First-principles data

| Formula | lab value | Method | Result |
|---|---|---|---|
| defect stannite HgIn2Te4 | - | r²SCAN | cohesion energy 2.45 eV/atom |
| pyrochlore La2Hf2O7 | a = 10.755 Å (pyrochlore, powder, calcined at 1400 °C, synchrotron XRD) | B3LYP | unit cell dimension a 10.861 angstrom |